Calculated properties

crystal  symmetry  case  method  remark  result  lab value
tetragonal potassium manganese trichloride  I4/mcm  -  hybrid DFT (HSE06)  -  calculated maximum bandgap in the neighbourhood of the Fermi energy 5.486 eV; calculated HOMO-LUMO gap 5.486 eV; maximum spin magnetic moment on a single atom 4.592 μB  KMnCl3 (orthorhombic, Pnma): ordered moment = 3.78 μB (for Mn, 1.4 K)
chalcopyrite copper aluminium disulphide  -  mercury-on-copper substitution, 6.25% Hg doping  DFT (PBEsol)  doubtful: the moment doesn't fit the electron count, so bands are partly filled on this k-mesh  total magnetic moment per cell 0.750 μB; maximum spin magnetic moment on a single atom 0.184 μB  -
Zr10Cu4InGa  Cmmm  -  PET-MAD-S 1.6 (machine-learned potential)  doubtful: it relaxed to a cell whose proportions differ from the given one's by over 8%  formation energy per atom -0.21 eV per atom  -
trigonal SrSn<sub>2</sub>Te<sub>3</sub>  P-3m1  (11-20)-oriented surface, 11.3 Å thick film  HISS  -  electron affinity (EA) 3.46 eV  -
rhombohedral CaHf<sub>4</sub>S<sub>8</sub>  R-3m  -  DFT (r2SCAN)  -  density of states within about 0.4 eV of the Fermi energy 0.316 states/eV per atom  -
TaMo3S6Se2  P-6m2  P substituting for S (site 3 of 3), 1 in 18  DFT (LDA)  -  density of states within about 0.4 eV of the Fermi energy 0.305 states/eV per atom  -
In4Se3S  -  sheet  vdW-DF-C09  doubtful  harmonic average of the effective mass of holes over crystal directions 4.393 m0  -
cubic TiRuIrAl  F-43m  (110)-oriented surface, 12.8 Å thick film  DFT (r2SCAN)  -  surface energy γ 2.84 J/m^2  -
tetragonal HfZr<sub>2</sub>NbN<sub>4</sub>  I-4m2  -  DFT (r2SCAN)  -  length of lattice vector a 4.525 angstrom; c-axis lattice parameter 9.050 angstrom  -
simple hexagonal graphite (carbon)  -  neutral hydrogen interstitial defect, 72-atom supercell, referenced to the pure elements  DFT (LDA)  doubtful: it includes the strain energy of another functional's geometry  defect formation enthalpy ΔH<sub>f</sub> 2.55 eV  -
orthorhombic Sr<sub>2</sub>ZnPAs  Cmc2<sub>1</sub>  -  DFT (PBEsol)  -  cell volume per atom 25.3 Å³/atom  -
monoclinic HfSn<sub>2</sub>S<sub>6</sub>  C2/m  -  rev-vdW-DF2  -  CBM effective mass 0.67 m0  -
Cd4S3Te  Cm  Cl substituting for Te, 1 in 4  DFT (r2SCAN)  -  length of lattice vector a 15.81 angstrom; lattice parameter b 4.261 angstrom; c-axis lattice parameter 7.414 angstrom; average of the 4 shortest interatomic distances from the doping site 2.786 angstrom; change in average atomic volume -0.163 %  -
trigonal CaCu<sub>2</sub>As<sub>2</sub>  P-3m1  (11-20)-oriented surface, 4.0 Å thick film  DFT (r2SCAN)  -  surface energy γ 0.67 J/m^2  -
rhombohedral LiFeHfTiO<sub>6</sub>  R3  -  MACE-MPA-0 (machine-learned potential)  -  K<sub>0</sub> 119 GPa  -
AlB2As3  I-4m2  -  rSCAN  doubtful: it includes the strain energy of another functional's geometry  formation energy per atom -0.09 eV per atom  -
L12 FePt<sub>3</sub>  -  zirconium-on-iron substitution, 1/8 substitution  DFT (r2SCAN)  not the ground state  energy of substitution -3.22 eV  -
LaNiP  P63/mmc  Pd substituting for Ni, 1 in 12  GAM  doubtful: it includes the strain energy of another functional's geometry  energy of substitution -0.29 eV  -
tetragonal Co<sub>5</sub>Si  P4/mmm  (110)-oriented surface, 9.1 Å thick film  PET-OMat-S (machine-learned potential)  -  surface energy γ 2.14 J/m^2  -
hexagonal manganese diboride  P6/mmm  gallium-on-boron substitution, 1/16 substitution  DFT (PBEsol)  -  energy of substitution 3.36 eV  -
monoclinic KH<sub>3</sub>Cu<sub>2</sub>P<sub>2</sub>O<sub>8</sub>F<sub>2</sub>  C2/m  neutral oxygen vacancy (site 2 of 3), simulation box of 36 atoms  r2SCAN+D3(BJ)  -  calculated maximum bandgap in the neighbourhood of the Fermi energy 2.805 eV; calculated HOMO-LUMO gap 0.869 eV  -
rhombohedral CuGaSn<sub>2</sub>O<sub>6</sub>  R3  -  LAK  doubtful: it includes the strain energy of another functional's geometry  formation energy per atom -1.71 eV per atom  -
FeSi2  P4/mmm  -  SG4  -  density of states within about 0.2 eV of the Fermi energy 0.398 states/eV per atom; Fermi velocity averaged over the Fermi surface 2.336 10⁵ m/s  -
hexagonal cadmium monoxide  P6<sub>3</sub>mc  neutral cadmium self-interstitial, simulation box of 32 atoms  hybrid DFT (HSE06)  -  calculated maximum bandgap in the neighbourhood of the Fermi energy 0.461 eV; calculated HOMO-LUMO gap 0.000 eV  undoped CdO (Fm-3m): optical gap = 2.2 eV